First-principles data

Calculations on the initial uptake of (1,3-cyclohexadiene)(p-cymene)ruthenium with no inhibitor on Cu$_2$O(100) (native Cu oxide model, 5.6 bridging OH/nm²) vs. a-SiO$_2$ (4.1 OH/nm²) (p$_{precursor}$ = 10 Pa) with transition-state theory on rev-vdW-DF2//r2SCAN+rVV10 (no better than guessing on published processes) (remark: this method missed its lab check on sticking probabilities; first steps on ideal surfaces, not a film's selectivity; one patch of a glass that a learned potential made; the limits are for a further step that takes 1 s or no time; the slab has a lower form; this approach missed its lab check on selectivity; uptake on SiO2 may be too low; uptake on oxidised Cu may be too low) yield a lower limit of log10 of the uptake rate on oxidised Cu over that on SiO$_2$ at 150 °C of -16.6, a lower limit of log10 of the uptake rate on oxidised Cu over that on SiO$_2$ at 250 °C of -16.0, a lower limit of log10 of the uptake rate on oxidised Cu over that on SiO$_2$ at 350 °C of -15.1, an upper estimate of the log10 relative uptake rate, surface-oxidized Cu versus SiO$_2$, at 150 °C of -1.9, an upper estimate of the log10 relative uptake rate, surface-oxidized Cu versus SiO$_2$, at 250 °C of 1.0 and an upper estimate of the log10 relative uptake rate, surface-oxidized Cu versus SiO$_2$, at 350 °C of 2.2.